Calculated properties

tetragonal Al2SbP (I-42d, No. 122); r²SCAN, quasi-harmonic to first order; direction-averaged linear expansion coefficient α_L(300 K) computed with the r2SCAN functional 4.3 ppm/K; r²SCAN mean coefficient of linear thermal expansion (CLTE) between 300 and 1000 K 5.1 ppm/K; r2SCAN-calculated mean Grüneisen constant at 300 K 0.61; thermal pressure coefficient αK_T at 300 K calculated with r²SCAN 0.90 MPa/K
monoclinic NaLa2TaO6 (P21/c, No. 14); r²SCAN, quasi-harmonic to first order; direction-averaged linear expansion coefficient α_L(300 K) computed with the r2SCAN functional 10.8 ppm/K; r²SCAN mean coefficient of linear thermal expansion (CLTE) between 300 and 1000 K 12.0 ppm/K; r2SCAN-calculated mean Grüneisen constant at 300 K 1.39; thermal pressure coefficient αK_T at 300 K calculated with r²SCAN 3.37 MPa/K; r2SCAN a-axis CTE at 300 K 13.6 ppm/K; r2SCAN lattice thermal expansion coefficient (1/b)(db/dT) at 300 K 5.5 ppm/K